RhCo5Ni2 (Pmmn, no. 59), neutral cobalt on the nickel site (Co_Ni), supercell size: 32 atoms, reference: pure elements
functional: PET-OMat-S (machine-learned potential)
E_form: 0.05 eV

MnAu7 (I4/mmm), neutral Mn-on-Au antisite (site 2 of 3), 32-atom cell, Au-rich
functional: DFT-r2SCAN
remark: doubtful: it includes the strain energy of another functional's geometry
E_form: -0.12 eV

PbSn4Se5 (C2/m), neutral Pb-on-Se antisite (next to 2 Pb and 4 Sn), 30-atom cell, from the pure elements
functional: TM
remark: doubtful: it includes the strain energy of another functional's geometry
E_form: 2.23 eV

Bi2Sb2Se3Te3 (C2/m, no. 12), neutral bismuth on the selenium site (Bi_Se) (6-fold site), supercell size: 30 atoms, reference: pure elements
functional: rVV10
E_form: 1.58 eV

Pt7PdGe2Si6 (Pm, no. 6), neutral platinum vacancy (V_Pt) (site 2 of 7), supercell size: 32 atoms, reference: pure elements
functional: SevenNet-l3i5 (machine-learned potential)
E_form: 1.85 eV

TaPdNiTe3, neutral tantalum vacancy (V_Ta) in a sheet, supercell size: 36 atoms, reference: pure elements
functional: PET-OMat-S (machine-learned potential)
E_form: 2.46 eV

SnSi11 (P31m, no. 157), neutral silicon vacancy (V_Si) (site 5 of 5), Si-rich case, periodic cell with 36 atoms
functional: AM05
remark: doubtful: it includes the strain energy of another functional's geometry
E_form: 3.32 eV

Y2Cu3Si (Fmmm, no. 69), neutral silicon vacancy (V_Si), supercell size: 36 atoms, reference: pure elements
functional: DFT-r2SCAN
E_form: 2.38 eV

In3Ga4P6As (Cm, no. 8), neutral indium vacancy (V_In) (site 2 of 3), supercell size: 28 atoms, reference: pure elements
functional: DFT-r2SCAN
E_form: 4.61 eV

Na2CdGeO4 (I-4), neutral Ge vacancy, 40-atom cell, from the pure elements
functional: DFT-r2SCAN
E_form: 11.51 eV

ZrPd6Zn (P4/mmm, no. 123), neutral palladium vacancy (V_Pd) (site 2 of 2), supercell size: 32 atoms, reference: pure elements
functional: DFT-HSE06
remark: doubtful: it includes the strain energy of another functional's geometry
E_form: 1.82 eV

Li4Ca3Si2N6 (C2/m, no. 12), neutral nitrogen self-interstitial (N_i), supercell size: 30 atoms, reference: pure elements
functional: DFT-HSE06
remark: doubtful: it includes the strain energy of another functional's geometry
E_form: 2.50 eV

Hf3NbAl2C2 (P3m1, no. 156), neutral carbon self-interstitial (C_i), supercell size: 32 atoms, reference: pure elements
functional: rev-vdW-DF2
remark: doubtful: it includes the strain energy of another functional's geometry
E_form: 0.98 eV

LaRhPd2Al4 (R-3m), neutral Pd-on-Rh antisite, 32-atom cell, from the pure elements
functional: SG4
remark: doubtful: it includes the strain energy of another functional's geometry
E_form: 0.31 eV

Ir2AuZn4 (Cmmm), neutral Zn vacancy (11-fold site), 28-atom cell, from the pure elements
functional: DFT-HSE06
remark: doubtful: it includes the strain energy of another functional's geometry
E_form: 2.48 eV

Hf3TiVN5 (R3m), neutral Hf vacancy (site 2 of 3), 40-atom cell, from the pure elements
functional: r2SCAN+D3(BJ)
remark: doubtful: it includes the strain energy of another functional's geometry
E_form: 1.36 eV

In3Se2S (C2/m, no. 12), neutral sulfur on the selenium site (S_Se) (site 2 of 2), supercell size: 36 atoms, reference: pure elements
functional: r2SCAN+rVV10
remark: doubtful: it includes the strain energy of another functional's geometry
E_form: -0.21 eV

WOI3 (P42/mnm), neutral Cu interstitial, 40-atom cell, from the pure elements
functional: r2SCAN+rVV10
remark: doubtful: the cells may be in different spin or electronic states, so their differences needn't come from the stated change
E_form: -1.11 eV

CaSn4Se5 (Immm, no. 71), neutral tin vacancy (V_Sn) (site 2 of 2), supercell size: 30 atoms, reference: pure elements
functional: MACE-MPA-0 (machine-learned potential)
E_form: 0.51 eV

NbVP (P31m, no. 157), neutral niobium vacancy (Vac_Nb), supercell size: 27 atoms, reference: pure elements
functional: DFT-r2SCAN
E_form: 2.85 eV

Hf2TaSe6, neutral hafnium vacancy (V_Hf) in a sheet, supercell size: 27 atoms, reference: pure elements
functional: r2SCAN+SOC
remark: doubtful: it includes the strain energy of another functional's geometry
E_form: 5.27 eV

Au3InSnBi (R3, no. 146), neutral gold vacancy (V_Au), supercell size: 24 atoms, reference: pure elements
functional: DFT-PBEsol
E_form: 0.45 eV

Mg2ZrO4 (Fd-3m), neutral Mg vacancy, 28-atom cell, from the pure elements
functional: DFT (LDA)
remark: doubtful: it includes the strain energy of another functional's geometry
E_form: 9.88 eV

NaCuZr2F11 (P-1, no. 2), neutral zirconium self-interstitial (Zr_i), supercell size: 30 atoms, reference: pure elements
functional: DFT-HSE06
remark: doubtful: it includes the strain energy of another functional's geometry
E_form: -2.09 eV

Co3Si (Pm-3m), neutral Si vacancy, 32-atom cell, Co-rich
functional: DFT-HSE06
remark: doubtful: it includes the strain energy of another functional's geometry
E_form: 0.59 eV

Cd4Hg2S5Te (C222), neutral S-on-Hg antisite, 24-atom cell, from the pure elements
functional: DFT-r2SCAN
E_form: 2.22 eV

TiV2NiSi2 (R-3m, no. 166), neutral titanium vacancy (Vac_Ti), supercell size: 24 atoms, reference: pure elements
functional: MACE-MPA-0 (machine-learned potential)
E_form: 3.18 eV

CdZn5S6 (Cm, no. 8), neutral zinc on the cadmium site (Zn_Cd), supercell size: 48 atoms, reference: pure elements
functional: DFT (LDA)
remark: doubtful: it includes the strain energy of another functional's geometry
E_form: -0.16 eV

TiNi2Al5 (I4/mmm, no. 139), neutral carbon interstitial (C_i), supercell size: 32 atoms, reference: pure elements
functional: PET-OMAD-S (machine-learned potential)
E_form: 0.42 eV

Sr2CaGa2Ge2 (Immm, no. 71), neutral calcium on the strontium site (Ca_Sr), supercell size: 35 atoms, reference: pure elements
functional: DFT-HSE06
remark: doubtful: it includes the strain energy of another functional's geometry
E_form: -0.04 eV

In4Ga3P2As5 (R3m, no. 160), neutral phosphorus self-interstitial (P_i), supercell size: 42 atoms, reference: pure elements
functional: PET-OMat-S (machine-learned potential)
E_form: 1.70 eV

Sr2MgRh4Ge3 (P-4m2, no. 115), neutral germanium vacancy (V_Ge) (5-fold site), supercell size: 30 atoms, reference: pure elements
functional: DFT-PBEsol
E_form: 3.45 eV